Computed values

Task: estimate the PBE+D3(BJ) result for a sheet of NiPS3 (C2/m) (1 layer) (remark: not the ground state).
Answer: net spin moment 0.39 μB per atom

Q: What does LDA give for the (100) MnFeNi2 surface (I-4m2) (7.1 Å thick)?
A: The net spin moment is 1.92 μB per atom.

Task: estimate the GGA-PBEsol result for the (001) alpha-elemental iron surface (5.7 Å thick).
Answer: net spin moment 2.74 μB per atom

Task: estimate the rev-vdW-DF2 result for a sheet of MnZnBr4 (P2/m) (2 layers).
Answer: net spin moment 0.83 μB per atom

Q: What does GGA-PBEsol give for a (110) film of MnNi2 (about 8 Å thick, with Fe for the outermost Ni)?
A: The net spin moment is 2.36 μB per atom.

Q: What does GGA-PBEsol give for the (111) L12 Ni3Fe surface (4.0 Å thick)?
A: The net spin moment is 1.18 μB per atom.

Q: What does GGA-PBE give for the (11-20) surface of MnFeSe2 (P-3m1) (5.7 Å film)?
A: The net spin moment is 1.60 μB per atom.

Q: What does LDA+U give for TiVO4 (Pmc2_1)?
A: The net spin moment is 0.17 μB per atom.

Task: estimate the GGA-PBEsol result for the (100) CaCoNiP2 surface (I-4m2) (3.8 Å thick).
Answer: net spin moment 0.00 μB per atom

Task: estimate the WC result for the (110) Fe2PtNi surface (Pmmm) (4.2 Å thick).
Answer: net spin moment 1.78 μB per atom

Q: What does GGA-PBEsol give for a thin (110)-oriented layer of RuNiAl2 (~10 Å thick, outermost Al replaced by Co)?
A: The net spin moment is 0.47 μB per atom.

Task: estimate the GGA-PBEsol result for a (001)-oriented surface of FeSb2 (iron diantimonide) (Pnnm) (4.7 Å thick).
Answer: net spin moment 0.54 μB per atom

Task: estimate the GGA-PBEsol result for LaCoSi (P4/nmm).
Answer: net spin moment 0.10 μB per atom

Q: What does LDA give for CoNi5Cu2 (Pm)?
A: The net spin moment is 0.50 μB per atom.

Task: estimate the r²SCAN result for Fe3Co2Pt (P2/m).
Answer: net spin moment 2.21 μB per atom

Task: estimate the GGA-PBEsol result for the (110) surface of L10 NiPt (P4/mmm) (11.4 Å film).
Answer: net spin moment 0.56 μB per atom

Task: estimate the PBEsol+U result for the (100) surface of TiRuO4 (Cmmm) (6.5 Å film).
Answer: net spin moment 0.07 μB per atom

Q: What does LDA give for CoCu (R-3m)?
A: The net spin moment is 0.70 μB per atom.

Task: estimate the GGA-PBE result for the (010) surface of Fe5Co (Cmmm) (8.0 Å film).
Answer: net spin moment 2.45 μB per atom

Task: estimate the r²SCAN result for the (111) L12 CuNi3 surface (6.0 Å thick) (remark: doubtful).
Answer: net spin moment 0.55 μB per atom

Q: What does LDA give for a thin (10-10)-oriented layer of Fe2Ni (approx. thickness: 10 Å, orientation: {211} (parent cubic basis))?
A: The net spin moment is 1.97 μB per atom.

Q: What does GGA-PBE give for the (110) PtPdNi2 surface (Pmmm) (4.3 Å thick)?
A: The net spin moment is 0.60 μB per atom.

Q: What does RPBE give for the (001) surface of Co (Fm-3m) (3.5 Å film)?
A: The net spin moment is 1.78 μB per atom.

Q: What does LDA give for the (001) B27 iron monoboride surface (8.0 Å thick)?
A: The net spin moment is 0.94 μB per atom.